transition-state theory on RPBE//r2SCAN+rVV10 gives the etch step CF4(g) → CF3 (on 1 Ge) + F (on 1 Ge) (CF4 breaking its C-F bond) on adsorbate-free Ge(100)-p(2×2), buckled dimers (1.28 nm² cell) (remark: not checked against measurements) a log10 of the pseudo-first-order rate constant in s⁻¹ per free site, from the gas at 1 Torr and 25 °C of -23.3, a log10 of the pseudo-first-order rate constant in s⁻¹ per free site, from the gas at 1 Torr and 250 °C of -11.7 and a log10 of the pseudo-first-order rate constant in s⁻¹ per free site, from the gas at 1 Torr and 600 °C of -5.2.